First-principles data

- C-substituted m-phase Hf0.5Zr0.5O2 (P21/c) with an anion-site C fraction of 3.12% and a compensating O-vacancy fraction of 3.12%, stress-free, Hf16Zr16C2O60 SQS supercell, one configuration: HSE06 on r2SCAN+rVV10 geometries (remark: not checked against measurements) energy relative to the polar Pca21 phase -61.5 meV per formula unit
- MgSe4Zn3 [P-43m], Na_Mg, ordered phase of the alloy: DD-RSH-CAM distance from the Na atom to its nearest neighbour, Se (charge +1) 2.70 Å, displacement of the Na atom from the lattice site (charge +1) 0.57 Å, distance from the Na atom to its nearest neighbour, Se (charge 0) 2.66 Å, displacement of the Na atom from the lattice site (charge 0) 0.20 Å
- magnesia [Fm-3m], Na_Mg, charge 0, spin 1/2, about Cs symmetry, nucleus: O with 5 Mg at 2.02 to 2.12 Å and 1 Na at 2.21 Å, 3.09 Å from the atom with the most spin: DD-PBE0 on HSE06 geometries (remark: HSE06, which gave the structure, may spread the hole too far; its structure isn't quite that of the measured centre) isotropic ¹⁷O hyperfine coupling a -3.28 MHz, axial ¹⁷O hyperfine coupling b (A∥ = a + 2b) -6.48 MHz, net spin on the atom (in its Voronoi cell) 0.037 electrons
- an extra Sb atom in phosphosilicate glass with one P to eight Si, Fermi level at mid-gap: HSE06 on r2SCAN geometries (remark: not checked against measurements; the glass is a bond-switching model) most stable charge state 1 e